Co21In2B6 (Fm-3m) by phonons alone in PBEsol, with the spins held in order, at 300 K => electron MFP for e-ph scattering ℓe-ph(300 K) 4.8 nm, resistivity due to electron-phonon scattering at room temperature 64.00 micro-ohm cm
Cu3Au-type MnZn3 by phonons alone in PBEsol, with the spins held in order, at 300 K => electron MFP for e-ph scattering ℓe-ph(300 K) 11.4 nm, resistivity due to electron-phonon scattering at room temperature 15.94 micro-ohm cm
MnFe5Al6 (Cmmm) by phonons alone in PBEsol, with the spins held in order, at 300 K => electron MFP for e-ph scattering ℓe-ph(300 K) 5.07 nm, resistivity due to electron-phonon scattering at room temperature 42.83 micro-ohm cm
Fe3Co7 (C2/m) by phonons alone in PBEsol, with the spins held in order, at 300 K => electron MFP for e-ph scattering ℓe-ph(300 K) 46.7 nm, resistivity due to electron-phonon scattering at room temperature 3.38 micro-ohm cm
Fe6Si2B (P-62m) by phonons alone in PBEsol, with the spins held in order, at 300 K => electron MFP for e-ph scattering ℓe-ph(300 K) 8.5 nm, resistivity due to electron-phonon scattering at room temperature 27.17 micro-ohm cm
L10 MnIr by phonons alone in PBEsol, with the spins held in order, at 300 K => electron MFP for e-ph scattering ℓe-ph(300 K) 13.6 nm, resistivity due to electron-phonon scattering at room temperature 9.36 micro-ohm cm
XA-type Fe2CoSi by phonons alone in PBEsol, with the spins held in order, at 300 K => electron MFP for e-ph scattering ℓe-ph(300 K) 15.49 nm, resistivity due to electron-phonon scattering at room temperature 10.27 micro-ohm cm
MgCoZn (Imma) by phonons alone in PBEsol, with the spins held in order, at 300 K => electron MFP for e-ph scattering ℓe-ph(300 K) 15.5 nm, resistivity due to electron-phonon scattering at room temperature 10.71 micro-ohm cm
MnRh3 (Pm-3m) by phonons alone in PBEsol, with the spins held in order, at 300 K => electron MFP for e-ph scattering ℓe-ph(300 K) 4.1 nm, resistivity due to electron-phonon scattering at room temperature 18.75 micro-ohm cm
Fe2Co4GaSi (R-3m) by phonons alone in PBEsol, with the spins held in order, at 300 K => electron MFP for e-ph scattering ℓe-ph(300 K) 19.2 nm, resistivity due to electron-phonon scattering at room temperature 6.47 micro-ohm cm
YMn4In4Al4 (I4/mmm) by phonons alone in PBEsol, with the spins held in order, at 300 K (remark: relaxed again to a volume 8% smaller than its try's) => electron MFP for e-ph scattering ℓe-ph(300 K) 7.5 nm, resistivity due to electron-phonon scattering at room temperature 35.01 micro-ohm cm
MnFeB2 (Amm2) by phonons alone in PBEsol, with the spins held in order, at 300 K => electron MFP for e-ph scattering ℓe-ph(300 K) 7.3 nm, resistivity due to electron-phonon scattering at room temperature 21.92 micro-ohm cm
GdZn2 (Imma) by phonons alone in PBEsol, with the spins held in order, at 300 K => electron MFP for e-ph scattering ℓe-ph(300 K) 3.1 nm, resistivity due to electron-phonon scattering at room temperature 55.06 micro-ohm cm
MoMn2B4 (Immm) by phonons alone in PBEsol, with the spins held in order, at 300 K => electron MFP for e-ph scattering ℓe-ph(300 K) 15.1 nm, resistivity due to electron-phonon scattering at room temperature 13.11 micro-ohm cm
FePt2 (I4/mmm) by phonons alone in PBEsol, with the spins held in order, at 300 K => electron MFP for e-ph scattering ℓe-ph(300 K) 29.3 nm, resistivity due to electron-phonon scattering at room temperature 4.23 micro-ohm cm
FeCo4Ni4 (I4/mmm) by phonons alone in PBEsol, with the spins held in order, at 300 K => electron MFP for e-ph scattering ℓe-ph(300 K) 64.3 nm, resistivity due to electron-phonon scattering at room temperature 2.25 micro-ohm cm
Heusler Co2MnSi (Fm-3m) by phonons alone in PBEsol, with the spins held in order, at 300 K => electron MFP for e-ph scattering ℓe-ph(300 K) 12.8 nm, resistivity due to electron-phonon scattering at room temperature 10.57 micro-ohm cm; vs experiment: resistivity = 21.7 μΩ cm (full-Heusler, 300 K, given as conductivity)